Calculated properties

[DD-RSH-CAM] greenockite (CdS), interstitial Ti (remark: a lower state may be missing; this method missed its lab check on levels): zero-phonon transition energy for electron capture by the q = +3 defect = 1.88 eV, d_FC (electron capture, initial charge state +3) = 0.47 eV, mean phonon energy of the q → q − 1 electron-capture transition with q = +3 = 32 meV, lower bound on the HR factor for electron capture at charge +3 = 14.6, configuration-coordinate crossing-point barrier for electron capture by the +3 charge state = 1.05 eV, luminescence band maximum for radiative capture of an electron by the defect with charge +3 = 1.41 eV
[RPBE//rev-vdW-DF2] elementary step NH2N* + * → NHN* + H* on Mo(321): reaction barrier measured from the adsorbed reactant = 1.25 eV
[ωB97M-V//PBE0-D3(BJ)] gas-phase reaction ScCp2(NHtBu) → ScCp2 + NHtBu (remark: not checked against measurements): reaction enthalpy for bond cleavage at 298 K = 345.3 kJ mol⁻¹, Gibbs free energy of reaction at 298 K and 1 bar = 281 kJ mol⁻¹, Gibbs free energy of reaction at 500 K and 1 bar = 238 kJ mol⁻¹, Gibbs free energy of reaction at 700 K and 1 bar = 195 kJ mol⁻¹
[scalar-relativistic LDA] single gas-phase pair of neutral Ga and Os atoms, vs. E_cm, classical scattering on the repulsive part of V(r), lowest state found (remark: not checked against measurements): σ_m at 100 eV = 4.44 Å², σ_m at 300 eV = 2.88 Å², σ_m at 1000 eV = 1.65 Å², σ_m at 3000 eV = 0.935 Å²